First-principles data

formula; space group; case; functional; result
monoclinic MnPd4Pt; C2/m, No. 12; under biaxial strain of +2% in the (001) plane; CHGNet 0.3.0 (machine-learned potential); "energy relative to the unstrained cell 6.251 meV/atom; mean in-plane stress, positive in tension 3.175 GPa"
FeCo4Mn; P6/mmm; -; HISS; "density of states within about 0.2 eV of the Fermi level 0.413 states/eV per atom; spin polarisation near the Fermi level -52.67 %; largest spin moment on one atom 3.913 μB"